{"compound": "freestanding HfO2 membrane with (110) faces and 3 cation layers, derived from the cubic Fm-3m polymorph", "system": "bare, held to its symmetry", "method": "r²SCAN+rVV10", "remark": "not checked against measurements; keeps its phase only while its symmetry is held", "average bond length of 3-fold coordinated surface O [Å]": 2.18, "average Bader charge of 3-fold coordinated surface O [e]": -1.33}
{"compound": "a free-standing (001) film of 4 cation layers cut from polar orthorhombic (Pca21) Hf0.5Zr0.5O2", "system": "polar axis c, Hf and Zr in alternate planes, with 2 H2O taken up on each face and 1 × (H⁺ taken off on the positive face and H⁺ added on the negative face) per 26 Å² cell", "method": "r²SCAN+rVV10", "remark": "not checked against measurements", "mean cation–O bond length for 3-coordinate O on the negatively polarized surface [Å]": 2.10, "average partial charge (Bader) of O with cation coordination number 3 at the negative polar surface [e]": -1.31, "mean cation–O bond length for 4-coordinate O on the negatively polarized surface [Å]": 2.19, "average partial charge (Bader) of O with cation coordination number 4 at the negative polar surface [e]": -1.34, "average cation–OH bond length for 1-fold coordinated OH on the negative polar surface [Å]": 2.14, "average Bader charge qB of OH attached to 1 cation on the negatively polarised face [e]": -0.69}
{"compound": "free-standing (001) slab of polar orthorhombic (Pca21) ZrO2 with 6 cation layers", "system": "polar axis c, with 4 H2O taken up on each face per 27 Å² cell, faces named by its polarization as cut", "method": "r²SCAN+rVV10", "remark": "not checked against measurements; the film left that phase as it relaxed, and what it became depends on the search", "mean cation–O bond length for 3-coordinate O on the negatively polarized surface [Å]": 2.09, "average partial charge (Bader) of O with cation coordination number 3 at the negative polar surface [e]": -1.30, "mean metal–OH distance for OH bonded to 2 metal atoms at the negative polar face [Å]": 2.19, "average net Bader charge of 2-fold cation-coordinated OH at the negative polar surface [e]": -0.70, "mean Bader charge of H2O bound to no cations (at the polarization's negative face) [e]": -0.01}